| compound | system | method | remark | standard ΔG at 25 °C [kJ mol⁻¹] |
|---|---|---|---|---|
| aqueous conversion of [Cu(CH3S)(H2O)2] (distorted T-shaped, singlet, ligand bound by 1 thiol S) to [Cu(CH3S)(H2O)] (linear, singlet, ligand bound by 1 thiol S) | balanced by liquid water; ligand, in any protonation state: methanethiolate | r2SCAN-D4/SMD//B3LYP-D4 with no outer waters | not checked against measurements | -3.7 |
| aqueous conversion of [VO2Cl(H2O)3] (distorted octahedral, singlet) to [VOCl(OH)2] (tetrahedral, singlet) | water in the balanced reaction taken as liquid | LC-ωPBE-D3(BJ)/SMD//B3LYP-D4 with no outer waters | not checked against measurements | -27.3 |
| aqueous conversion of [Sn(C6H6O7)(OH)2(H2O)2] (distorted octahedral, singlet, ligand bound by 1 alcohol O and 1 carboxyl O, protonated at carboxyl O ×2) to [Sn(C6H6O7)(OH)2(H2O)] (octahedral, singlet, ligand bound by 1 alcohol O and 2 carboxyl O, protonated at carboxyl O ×2) | balanced by liquid water; ligand, in any protonation state: citrate | PBE0-D3(BJ)/SMD//B3LYP-D4 with no outer waters | not checked against measurements | 11.5 |
| aqueous conversion of [VOCl(H2O)4]⁺ (distorted octahedral, doublet) to [VOCl(H2O)3]⁺ (square pyramidal, doublet) | water in the balanced reaction taken as liquid | PBE0-D3(BJ)/SMD//B3LYP-D4 with no outer waters | not checked against measurements | 8.4 |